DFT results

Compound	Space group	Method	Result
Ba-Ca-Ni compound BaCaNi	C2/m, monoclinic	r2SCAN+rVV10	mean Bader effective charge Q_B of Ba 0.78 e; mean Bader effective charge Q_B of Ca 0.56 e; mean Bader effective charge Q_B of Ni -1.34 e
scandium chromium iron boride Sc₂CrFe₅B₂	P42₁2, tetragonal	r²SCAN	mean Bader effective charge Q_B of Sc 1.49 e; mean Bader effective charge Q_B of Cr 0.23 e; mean Bader effective charge Q_B of Fe -0.25 e; mean Bader effective charge Q_B of B -0.97 e
Sc2NiAu	P4/mmm	r²SCAN	mean Bader effective charge Q_B of Sc 1.56 e; mean Bader effective charge Q_B of Ni -1.55 e; mean Bader effective charge Q_B of Au -1.57 e
La₄SnAsS₂	P2/m, monoclinic	r2SCAN+rVV10	mean Bader effective charge Q_B of La 1.60 e; mean Bader effective charge Q_B of Sn -1.70 e; mean Bader effective charge Q_B of As -1.74 e; mean Bader effective charge Q_B of S -1.47 e